- AlI<sub>3</sub>(ads) → AlI<sub>2</sub>(ads) + I(ads) on iPr-amd-precovered (1.2 nm⁻²) Al/Ni-terminated NiAl(110), 1.64 nm² cell, iPr-amd: N,N'-diisopropylacetamidinate: harmonic transition-state theory on RPBE//rev-vdW-DF2 (remark: a bond is so stretched that an adsorbate may be little more than its pieces; an adsorbed state may be short-lived; it may split as it lands; no saddle was found on the path; may be too fast, as any rise to the separated fragments isn't counted; the reactant is unbound in this method, so this means little) log10 of the rate constant of the forward reaction in s⁻¹ at 200 °C 13.0, log10 of the rate constant of the forward reaction in s⁻¹ at 300 °C 13.1, log10 of the rate constant of the forward reaction in s⁻¹ at 400 °C 13.1
- N(CH<sub>3</sub>)<sub>2</sub>* → CH<sub>3</sub>NCH<sub>2</sub>* + H* on θ-CuAl<sub>2</sub>(101) (Al/Cu-terminated): harmonic transition-state theory on RPBE//rev-vdW-DF2 log10 of the rate constant of the forward reaction in s⁻¹ at 200 °C -1.9, log10 of the rate constant of the forward reaction in s⁻¹ at 300 °C 0.8, log10 of the rate constant of the forward reaction in s⁻¹ at 400 °C 2.7, log10(k<sub>rev</sub>/s⁻¹) at 300 °C, per site at unit coverages 5.5